DFT results

Calculations on an O atom (bonded to 1 In and 2 Ga; 3.48 Å from the defect) at an O vacancy (charge 0; the missing O was bonded to 1 In, 1 Ga and 2 Zn; nearest metals Zn at 1.7 Å, In at 1.7 Å, Zn at 1.8 Å, Ga at 2.4 Å and Ga at 3.6 Å) in amorphous indium gallium zinc oxide with an atomic ratio of In:Ga:Zn = 1:4:1 with LAK on r²SCAN geometries (remark: such values missed their lab check; a learned potential made the glass) yield a quadrupole coupling C_Q of ¹⁷O of 5.01 MHz.
With r2SCAN, we obtain for an O atom (bonded to 2 In and 1 Ga at 1.83 to 2.22 Å) in amorphous indium gallium zinc oxide with an atomic ratio of In:Ga:Zn = 3:2:1 (undefected host, quenched structure no. 6) (remark: such values missed their lab check; a learned potential made the glass) a quadrupole coupling C_Q of ¹⁷O of 5.11 MHz and a field-gradient asymmetry η of 0.23.
With HSE06 on r²SCAN geometries, we obtain for an O atom (neighbours Zn at 2.17 Å (which has 5 O), In at 2.27 Å (5 O), In at 2.28 Å (5 O), In at 2.30 Å (5 O), In at 2.31 Å (6 O); 2.33 Å from the defect) at an O vacancy (charge 0; the missing O was bonded to 3 In; nearest metals In at 1.7 Å, In at 2.3 Å, In at 2.5 Å, In at 3.0 Å and In at 3.2 Å) in amorphous indium zinc oxide with an atomic In:Zn ratio of 2:1 (remark: such values missed their lab check; a learned potential made the glass; the structure isn't a minimum in HSE06) a quadrupole coupling C_Q of ¹⁷O of 1.91 MHz and a field-gradient asymmetry η of 0.87.
With LAK on r²SCAN geometries, we obtain for an O atom (bonded to 2 In and 1 Ga; 3.54 Å from the defect) at interstitial H (charge -1; as H on metal; nearest metals In at 1.9 Å, In at 1.9 Å, Ga at 3.2 Å, Ga at 3.3 Å and Ga at 3.3 Å) in amorphous indium gallium zinc oxide with an atomic ratio of In:Ga:Zn = 3:1:1 (remark: such values missed their lab check; a learned potential made the glass; usually not the lowest form at this charge) a quadrupole coupling C_Q of ¹⁷O of 4.75 MHz.
Calculations on an O atom (bonded to 3 In and 1 Zn; 3.88 Å from the defect) at interstitial H (charge +1; as a hydroxyl; nearest metals Zn at 2.4 Å, In at 2.5 Å, In at 2.6 Å, In at 2.7 Å and In at 3.0 Å) in amorphous indium gallium zinc oxide with an atomic ratio of In:Ga:Zn = 5:1:6 with HSE06 on r²SCAN geometries (remark: such values missed their lab check; a learned potential made the glass; the structure isn't a minimum in HSE06) yield a quadrupole coupling C_Q of ¹⁷O of -2.22 MHz.
With LAK on r²SCAN geometries, we obtain for an O atom (bonded to 3 In and 1 Zn; 2.96 Å from the defect) at an O vacancy holding one H (charge -1; as H on metal; the missing O was bonded to 2 In and 2 Zn; nearest metals Zn at 1.5 Å, In at 1.7 Å, Zn at 2.1 Å, In at 2.5 Å and In at 3.5 Å) in amorphous indium gallium zinc oxide with an atomic ratio of In:Ga:Zn = 2:1:3 (remark: such values missed their lab check; a learned potential made the glass; it may ionize in a larger cell; metals trap two of the electrons, and in HSE06 such forms are almost never as stable as charge +1) a quadrupole coupling C_Q of ¹⁷O of 2.59 MHz.
With LAK on r²SCAN geometries, we obtain for an O atom (bonded to 3 Ga and 1 Zn; to 3 Ga without the defect; 2.72 Å from the defect) at an O vacancy (charge +2; the missing O was bonded to 1 In, 1 Ga and 1 Zn; nearest metals Zn at 2.3 Å, In at 2.4 Å, Ga at 2.6 Å, In at 3.0 Å and In at 3.2 Å) in amorphous In-Ga-Zn oxide (In:Ga:Zn = 2:3:1) (remark: such values missed their lab check; a learned potential made the glass; includes a lasting rearrangement of the glass; the sign means little, as η is near 1) a quadrupole coupling C_Q of ¹⁷O of 1.78 MHz.
Calculations on an O atom (bonded to 2 In and 2 Zn; 2.95 Å from the defect) at an O vacancy holding one H (charge +1; as H on metal; the missing O was bonded to 1 In and 2 Zn; nearest metals Zn at 1.7 Å, Zn at 1.9 Å, In at 2.2 Å, Zn at 3.3 Å and Zn at 3.5 Å) in amorphous In-Zn oxide (In:Zn = 1:1) with r2SCAN (remark: such values missed their lab check; a learned potential made the glass) yield a quadrupole coupling C_Q of ¹⁷O of -1.44 MHz and a field-gradient asymmetry η of 0.88.
Calculations on an O atom (of a hydroxyl; neighbours In at 2.15 Å (which has 6 O), In at 2.25 Å (6 O), In at 2.27 Å (6 O); H at 0.992 Å; 0.99 Å from the defect) at interstitial H (charge +1; as a hydroxyl; nearest metals In at 2.6 Å, In at 2.6 Å, In at 2.6 Å, In at 2.7 Å and In at 2.8 Å) in amorphous In<sub>2</sub>O<sub>3</sub> with LAK on r²SCAN geometries (remark: such values missed their lab check; a learned potential made the glass) yield a quadrupole coupling C_Q of ¹⁷O of -5.18 MHz and a field-gradient asymmetry η of 0.72.
Calculations on an O atom (bonded to 3 Ga; 2.63 Å from the defect) at an O vacancy holding two H (charge +2; as one H on metal and a hydroxyl; the missing O was bonded to 2 Ga and 1 Zn; nearest metals Zn at 1.7 Å, Ga at 1.8 Å, Ga at 3.1 Å, Ga at 3.3 Å and Ga at 3.3 Å) in amorphous Ga-Zn oxide (Ga:Zn = 2:1) with LAK on r²SCAN geometries (remark: such values missed their lab check; a learned potential made the glass; includes a lasting rearrangement of the glass) yield a quadrupole coupling C_Q of ¹⁷O of 4.22 MHz.
Calculations on an O atom (bonded to 4 In; 3.51 Å from the defect) at an O vacancy (charge +2; the missing O was bonded to 4 In; nearest metals In at 2.5 Å, In at 2.6 Å, In at 2.7 Å, In at 2.8 Å and Ga at 2.9 Å) in amorphous indium gallium oxide with an atomic In:Ga ratio of 3:1 with LAK on r²SCAN geometries (remark: such values missed their lab check; a learned potential made the glass; the sign means little, as η is near 1) yield a quadrupole coupling C_Q of ¹⁷O of 3.11 MHz.
Calculations on an O atom (bonded to 3 In and 1 Ga; to 3 In without the defect; 3.81 Å from the defect) at an O vacancy (charge +2; the missing O was bonded to 3 In and 1 Ga; nearest metals In at 2.4 Å, Ga at 2.5 Å, In at 2.5 Å, In at 2.6 Å and Ga at 3.3 Å) in amorphous indium gallium oxide with an atomic In:Ga ratio of 2:1 with r2SCAN (remark: such values missed their lab check; a learned potential made the glass; includes a lasting rearrangement of the glass) yield a quadrupole coupling C_Q of ¹⁷O of 3.79 MHz and a field-gradient asymmetry η of 0.77.
With HSE06 on r²SCAN geometries, we obtain for an O atom (bonded to 1 In and 3 Zn; 2.57 Å from the defect) at an O vacancy with one H 2.5 Å away (charge -1; as H on metal; the missing O was bonded to 1 In and 3 Zn; the metals nearest to the vacant site are In at 1.6 Å, Zn at 1.8 Å, Zn at 1.8 Å, Zn at 2.1 Å and In at 3.4 Å) in amorphous indium zinc oxide with an atomic In:Zn ratio of 1:2 (remark: such values missed their lab check; a learned potential made the glass; it may ionize in a larger cell; metals trap two of the electrons, and in HSE06 such forms are almost never as stable as charge +1) a quadrupole coupling C_Q of ¹⁷O of 2.17 MHz.
With LAK on r²SCAN geometries, we obtain for an O atom (bonded to 3 In; 2.57 Å from the defect) at an O vacancy holding one H (charge +1; as H on metal; the missing O was bonded to 3 In and 1 Zn; nearest metals In at 2.2 Å, In at 2.3 Å, Zn at 2.7 Å, In at 2.7 Å and Zn at 3.6 Å) in amorphous indium gallium zinc oxide with an atomic ratio of In:Ga:Zn = 10:1:1 (remark: such values missed their lab check; a learned potential made the glass) a quadrupole coupling C_Q of ¹⁷O of 3.73 MHz.
With r2SCAN, we obtain for an O atom (bonded to 1 In and 2 Ga at 1.83 to 2.28 Å) in amorphous In-Ga-Zn oxide (In:Ga:Zn = 1:2:1) (defect-free, quenched sample 8) (remark: such values missed their lab check; a learned potential made the glass) a quadrupole coupling C_Q of ¹⁷O of 4.55 MHz and a field-gradient asymmetry η of 0.69.
Calculations on an O atom (bonded to 4 Zn; 2.99 Å from the defect) at an O vacancy holding one H (charge -1; as H on metal; the missing O was bonded to 1 Ga and 3 Zn; nearest metals Zn at 1.7 Å, Ga at 1.9 Å, Zn at 1.9 Å, Zn at 2.0 Å and Zn at 3.5 Å) in amorphous gallium zinc oxide with an atomic Ga:Zn ratio of 1:2 with HSE06 on r²SCAN geometries (remark: such values missed their lab check; a learned potential made the glass; it may ionize in a larger cell; metals trap two of the electrons, and in HSE06 such forms are almost never as stable as charge +1) yield a quadrupole coupling C_Q of ¹⁷O of -2.44 MHz.
With HSE06 on r²SCAN geometries, we obtain for an O atom (bonded to 2 In and 2 Zn at 1.97 to 2.31 Å) in amorphous indium gallium zinc oxide with an atomic ratio of In:Ga:Zn = 4:1:1 (undefected host, quenched structure no. 5) (remark: such values missed their lab check; a learned potential made the glass) a quadrupole coupling C_Q of ¹⁷O of -3.01 MHz.
Calculations on an O atom (bonded to 1 In, 1 Ga and 2 Zn at 1.92 to 2.25 Å) in amorphous indium gallium zinc oxide with an atomic ratio of In:Ga:Zn = 1:3:6 (undefected host, quenched structure no. 6) with HSE06 on r²SCAN geometries (remark: such values missed their lab check; a learned potential made the glass; the sign means little, as η is near 1) yield a quadrupole coupling C_Q of ¹⁷O of -2.54 MHz.
Calculations on an O atom (bonded to 1 In, 1 Ga and 2 Zn; 3.05 Å from the defect) at an O vacancy (charge +2; the missing O was bonded to 1 In, 1 Ga and 2 Zn; nearest metals Ga at 2.0 Å, Zn at 2.1 Å, Zn at 2.5 Å, In at 2.7 Å and Ga at 3.5 Å) in amorphous indium gallium zinc oxide with an atomic ratio of In:Ga:Zn = 1:3:2 with LAK on r²SCAN geometries (remark: such values missed their lab check; a learned potential made the glass; includes a lasting rearrangement of the glass; the sign means little, as η is near 1) yield a quadrupole coupling C_Q of ¹⁷O of 2.39 MHz.
Calculations on an O atom (bonded to 4 Zn; 3.69 Å from the defect) at an O vacancy holding one H (charge +1; as H on metal; the missing O was bonded to 1 Ga and 2 Zn; nearest metals Ga at 1.8 Å, Zn at 1.9 Å, Zn at 2.4 Å, Zn at 3.3 Å and Zn at 3.6 Å) in amorphous gallium zinc oxide with an atomic Ga:Zn ratio of 1:5 with r2SCAN (remark: such values missed their lab check; a learned potential made the glass) yield a quadrupole coupling C_Q of ¹⁷O of 1.75 MHz and a field-gradient asymmetry η of 0.65.
Calculations on an O atom (bonded to 3 In; 3.73 Å from the defect) at interstitial H (charge -1; as H on metal; nearest metals Zn at 1.7 Å, In at 2.0 Å, Zn at 2.5 Å, Zn at 3.2 Å and In at 3.3 Å) in amorphous indium zinc oxide with an atomic In:Zn ratio of 5:1 with r2SCAN (remark: such values missed their lab check; a learned potential made the glass; usually not the lowest form at this charge) yield a quadrupole coupling C_Q of ¹⁷O of 3.98 MHz and a field-gradient asymmetry η of 0.53.
With r2SCAN, we obtain for an O atom (bonded to 2 In, 1 Ga and 1 Zn; to 2 In and 1 Ga without the defect; 2.72 Å from the defect) at an O vacancy holding one H (charge -1; as H on metal; the missing O was bonded to 1 In, 1 Ga and 2 Zn; nearest metals Zn at 1.6 Å, Ga at 1.7 Å, Zn at 2.0 Å, In at 2.6 Å and Zn at 3.2 Å) in amorphous indium gallium zinc oxide with an atomic ratio of In:Ga:Zn = 4:2:3 (remark: such values missed their lab check; a learned potential made the glass; it may ionize in a larger cell; metals trap two of the electrons, and in HSE06 such forms are almost never as stable as charge +1) a quadrupole coupling C_Q of ¹⁷O of -3.95 MHz and a field-gradient asymmetry η of 0.61.
Calculations on an O atom (bonded to 3 Ga; 3.36 Å from the defect) at interstitial H (charge -1; as H on metal; nearest metals Ga at 1.7 Å, Ga at 1.9 Å, In at 3.3 Å, Ga at 3.4 Å and Ga at 3.4 Å) in amorphous indium gallium oxide with an atomic In:Ga ratio of 1:2 with LAK on r²SCAN geometries (remark: such values missed their lab check; a learned potential made the glass; usually not the lowest form at this charge) yield a quadrupole coupling C_Q of ¹⁷O of 6.37 MHz.
With LAK on r²SCAN geometries, we obtain for an O atom (bonded to 4 Zn; 3.98 Å from the defect) at interstitial H (charge -1; as a hydroxyl; nearest metals Zn at 2.5 Å, Zn at 2.5 Å, Zn at 2.6 Å, Zn at 2.7 Å and In at 2.9 Å) in amorphous indium zinc oxide with an atomic In:Zn ratio of 1:5 (remark: such values missed their lab check; a learned potential made the glass; it may ionize in a larger cell; metals trap two of the electrons, and in HSE06 such forms are almost never as stable as charge +1; includes a lasting rearrangement of the glass) a quadrupole coupling C_Q of ¹⁷O of -1.67 MHz.